Crystal, Space group, System, Theory, Remark, Result
GaN, P63mc, "cleavage fracture on a (10-10) plane decorated with B_Ga substitutional defects, wurtzite, 1.51 B atoms/nm² (1 per 4 primitive surface cells), charge-neutral supercell, cleaved across an interlayer spacing of 1.84 Å, both faces terminated by Ga and N", r2SCAN+rVV10 on r2SCAN geometries, not checked against measurements, "W_sep(with B) − W_sep(pure) per B atom for rigid cleavage 0.22 eV; σ_max of the rigid traction–separation curve (estimated at the r²SCAN peak position) 39.4 GPa; relative change in maximum cleavage stress with respect to the pristine crystal, estimated at the separation where the r²SCAN traction peaks 2.3 %"
Ir, Fm-3m, "cleavage through a sheet of interstitial B in the (111) plane, 3.91 B per nm² or 1 per 4 primitive cells of the plane, neutral cell, cut between atomic planes 2.22 Å apart", r2SCAN+rVV10 on r2SCAN geometries, not checked against measurements, "W_sep(with B) − W_sep(pure) per B atom for rigid cleavage -1.01 eV; σ_max of the rigid traction–separation curve (estimated at the r²SCAN peak position) 38.2 GPa; relative change in maximum cleavage stress with respect to the pristine crystal, estimated at the separation where the r²SCAN traction peaks -15.3 %"
TiN, Fm-3m, "(100) cleavage with B occupying interstitial sites on the fracture plane, B at 2.79 atoms per nm² = 1 per 4 primitive cells of the plane, no net charge, fracture between atomic planes spaced 2.12 Å, Ti+N-terminated on both sides", r2SCAN, not checked against measurements, W_sep(with B) − W_sep(pure) per B atom for rigid cleavage -1.76 eV; maximum traction under rigid separation 28.7 GPa; relative change in peak traction with respect to the pure crystal -10.5 %